DFT results

At the r2SCAN level, beryllium substituting for carbon (Be_C) (site 2 of 2) in Y2C3N6 (space group No. 12) (1/9 substitution) (remark: doubtful) shows a total spin moment ms of the cell of 2 μB and a largest local magnetic moment (spin contribution) of 0.711 μB.
According to SG4, a thin (100)-oriented layer of Cu3Pd (about 7 Å thick, with cadmium in place of the outermost copper) has a density of states within about 0.2 eV of the Fermi energy of 0.401 states/eV per atom.
According to HSE06, the (100) surface of MgZn2S2Te (space group Imm2) (10.0 Å film) has a calculated minimum direct energy gap of 2.543 eV.
At the rev-vdW-DF2 level, a (11-20) film of HfTe (about 7 Å thick, with Se for the outermost Te) (remark: doubtful: the gap is so narrow that the bands may be crossed or inverted) shows a calculated band-gap energy of 0.06 eV.
At the r2SCAN level, BeZn3Se4 (space group R3m) shows an average volume per atom of 21.4 Å3/atom.
At the r2SCAN+rVV10 level, the (110) surface plane of Cu4AgCo (space group No. 99) (slab thickness = 3.7 Å) (remark: doubtful) shows a spin polarization ratio near the Fermi energy of -36.64 %.
At the PET-MAD-S 1.6 (machine-learned potential) level, ordered Hf1.5Ti1.5Si2 (space group No. 38) shows a G_Hill of 89.59 GPa, a VRH Young's modulus of 217.1 GPa, a maximum zone-centre vibrational frequency of the computational cell of 425.1 cm-1, a mixing energy relative to Hf3Si2 and Ti3Si2 in the P4/mbm structure of 36.69 meV/atom, a Poisson's ratio νH in the Hill approximation of 0.212 and a polycrystalline P-wave velocity of 5.561 km/s.
At the HSE06 level, the (110) surface of InAu2Sb (space group P4/mmm) (8.4 Å film) (remark: doubtful) shows an electron work function of 4.21 eV.
According to r2SCAN, a neutral Mg vacancy in BaMg2S3 (space group Immm) (30-atom cell) has a mean outward relaxation of the nearest neighbours around the defect of 0.081 Å and a greatest distance moved by any host atom of 0.143 Å.
According to SOGGA, Cs substituting for Ba (12-fold site) in Ba3SrTa2O9 (space group P-3m1) (11.1% Cs) has a total spin moment ms of the cell of 0.998 μB and a largest local magnetic moment (spin contribution) of 0.093 μB.
According to r2SCAN+SOC, a neutral In vacancy (next to 3 S and 3 Te) in In2GeSTe2 (space group P3m1) (24-atom cell) has a density of states within about 0.4 eV of the Fermi energy of 0.246 states/eV per atom.
According to r2SCAN, the (10-10) surface plane of AlPd4YMg2 (space group No. 166) (slab thickness = 6.5 Å) has an avg. NN distance rNN of 2.619 Å, a distance between the top and bottom atomic planes of the slab of 5.407 Å and a closest atom–atom distance of 2.445 Å.
At the r2SCAN level, calcium substituting for lanthanum (Ca_La) in La2C2N4O (space group No. 15) (1/8 substitution) shows an a of 13.45 Å, a unit cell dimension b of 6.246 Å, a cell length c of 6.104 Å, an average bond length at the dopant site (8 nearest neighbors) of 2.637 Å and a volumetric strain based on volume per atom of -0.760 %.
According to LDA, the (110) surface plane of FeTi2 (space group No. 139) (slab thickness = 10.4 Å) (remark: doubtful: it includes the strain energy of another functional's geometry) has a specific surface energy of 2.22 J/m^2.
According to HSEsol, the (10-10) surface plane of Pt2Fe (space group No. 194) (slab thickness = 14.9 Å) (remark: doubtful: it includes the strain energy of another functional's geometry) has a specific surface energy of 1.98 J/m^2.
According to HISS, Cs2Ca2H2Cl3F (space group Fmmm) has a bulk elastic modulus of 29 GPa.